At the MACE-MPA-0 (machine-learned potential) level, ordered KSnTe₀.₅Se₂.₅ (P1) (remark: without LO-TO splitting) shows a highest-frequency Γ mode without LO–TO splitting of 226 1/cm.
According to SevenNet-l3i5 (machine-learned potential), TlAlPAs (R3m) (remark: without LO-TO splitting) has a highest-frequency Γ mode without LO–TO splitting of 421 1/cm.
According to DFT-LDA, Ge₂Bi₂S₅ (P3̄m1) (remark: without LO-TO splitting) has a highest-frequency Γ mode without LO–TO splitting of 275 1/cm.
At the MACE-MPA-0+D3(BJ) (machine-learned potential) level, ordered NaSi₀.₅Ge₀.₅H₃ (Pm) (remark: without LO-TO splitting) shows a highest-frequency Γ mode without LO–TO splitting of 1846 1/cm.
According to r2SCAN meta-GGA, Cs₂PdH₃Cl (Amm2) (remark: without LO-TO splitting) has a highest-frequency Γ mode without LO–TO splitting of 2028 1/cm.
According to r2SCAN meta-GGA, SrMg2H6 (P4/mmm) (at 12 GPa) (remark: without LO-TO splitting) has a highest-frequency Γ mode without LO–TO splitting of 2250 1/cm.
At the DFT-LDA level, intermetallic TaNi₂In (Fm3̄m) (remark: without LO-TO splitting) shows a highest-frequency Γ mode without LO–TO splitting of 202 1/cm.
According to r2SCAN meta-GGA, ordered HfPtGe₀.₅Sn₀.₅ (R3m) (remark: without LO-TO splitting) has a highest-frequency Γ mode without LO–TO splitting of 190 1/cm.
According to DFT (PBEsol), ScV2B6 (P6/mmm) (remark: without LO-TO splitting) has a highest-frequency Γ mode without LO–TO splitting of 987 1/cm.
At the SevenNet-0 (machine-learned potential) level, GaAl₆N₄As₃ (R3m) (remark: doubtful: it relaxed to a cell whose proportions differ from the given one's by over 8%; without LO-TO splitting) shows a highest-frequency Γ mode without LO–TO splitting of 596 1/cm.
According to HSE06 hybrid DFT, RaCaPd2O6 (P3m1) (remark: without LO-TO splitting) has a highest-frequency Γ mode without LO–TO splitting of 659 1/cm.
According to MACE-MPA-0 (machine-learned potential), ordered Ti₀.₅Zr₀.₅MoSi (I4mm) (remark: without LO-TO splitting) has a highest-frequency Γ mode without LO–TO splitting of 358 1/cm.